Compound	Space group	Case	Method	Remark	E$_{surf}$ [J/m²]
MgPtGa3	I4mm	(100) surface, 3.8 Å film	MACE-MPA-0 (machine-learned potential)	-	0.7
tetragonal Pt$_{5}$Cu$_{4}$ (100) surface	I4/mmm, No. 139	12.1 Å film	r2SCAN meta-GGA	-	1.8
tetragonal Sr$_{2}$AgGa (110) surface	P4/mmm, No. 123	10.8 Å film	PET-OMat-S (machine-learned potential)	-	0.4
trigonal YCu$_{2}$As$_{2}$ (11-20) surface	P-3m1, No. 164	6.0 Å film	r²SCAN+SOC	doubtful: it includes the strain energy of another functional's geometry	1.0
Y2AuSi2	P4/mbm	(100) surface, 13.6 Å film	BLYP	doubtful: it includes the strain energy of another functional's geometry	0.8
trigonal IrNi$_{2}$Sb$_{6}$ (11-20) surface	P-31m, No. 162	9.9 Å film	HSE06 hybrid DFT	doubtful: it includes the strain energy of another functional's geometry	1.1
Y2Zn6Ge3	P-62m	(10-10) surface, 12.9 Å film	r²SCAN+rVV10	doubtful: it includes the strain energy of another functional's geometry	1.4
ullmannite-type IrSbSe (001) surface	P2$_{1}$3, No. 198	12.4 Å film	HSE06 hybrid DFT	-	1.3